Simulation summary

With HISS, we obtain for S$_\text{O}$ in orthorhombic Fe$_3$AuO in Cmcm (on 1 of 6 sublattice sites) a total spin moment m$_s$ of the cell of 61.9 μ_B and a largest on-site spin moment of 3.475 μ_B.
With SG4, we obtain for monoclinic Bi$_2$Sb$_2$Se$_3$Te$_3$ in P2/m (remark: doubtful: it includes the strain energy of another functional's geometry) a formation energy per atom of -0.22 eV atom⁻¹.
Calculations on monoclinic ordered In$_{0.8}$Ga$_{0.2}$As in Cm with r²SCAN yield a mean atomic volume of 27.3 A^3/atom.
With r²SCAN, we obtain for monoclinic BaN$_3$Br in P2$_1$/m a median energy of optical transitions of 7.925 eV.
Calculations on a (100) slab of tetragonal LaPdSb$_2$ in P4/nmm (d$_{slab}$ = 4.5 Å) with HSEsol (remark: doubtful) yield an electron work function of 4.17 eV.
With r²SCAN+D3(BJ), we obtain for a 2D sheet of trigonal ZnRe$_2$O$_8$ in P$\bar{3}$m1 (1L) a VBM depth below vacuum of 9.16 eV.
Calculations on the (010) surface of Ra2AuO3 in Immm (8.9 Å film) with GGA-PBEsol yield a VBM depth below vacuum of 3.20 eV.
With LDA, we obtain for the (010) surface of Hf4CN in Cmmm (7.5 Å film) (remark: doubtful: it includes the strain energy of another functional's geometry) a surface energy σ of 2.63 J/m^2.
Calculations on triclinic Ag$_6$BiSbS$_4$Se$_4$ in P1 with LDA yield a DOS near E$_F$ (about ±0.4 eV) of 0.367 states/eV per atom.
With PBEsol+DMFT, we obtain for tetragonal Fe$_2$CoCuN in P4/mmm a maximum long-time d-shell magnetic moment in the paramagnetic phase of 1.621 μ_B and a largest instantaneous d-shell moment m$_{inst}$ of 2.252 μ_B.
With GGA-PBEsol, we obtain for Co substituting for Fe in ScFeSi in P4/nmm (1 in 8) a substitution energy of -0.43 eV.
With LAK, we obtain for Hg$_\text{Bi}$ (site 1 of 2) in trigonal GeBi$_4$Te$_7$ in P$\bar{3}$m1 (on 1 of 12 sublattice sites) (remark: doubtful: it includes the strain energy of another functional's geometry) a substitution energy of 0.97 eV.
Calculations on a (110) slab of monoclinic Ti$_3$Se$_4$ in C2/m (d$_{slab}$ = 13.3 Å) with GGA-PBEsol yield an electron work function of 4.48 eV.
Calculations on tetragonal VCu$_4$Ru$_4$ in I4/mmm with MACE-MPA-0 (machine-learned potential) yield a mean atomic volume of 12.9 A^3/atom.
With r²SCAN+D4, we obtain for InGa3Se4 in Cm (remark: doubtful: it includes the strain energy of another functional's geometry) a formation energy per atom of -0.66 eV atom⁻¹.
With r²SCAN, we obtain for a (010) slab of orthorhombic Ta$_2$WMo$_2$ in Fmm2 (d$_{slab}$ = 4.6 Å) a surface energy σ of 2.89 J/m^2.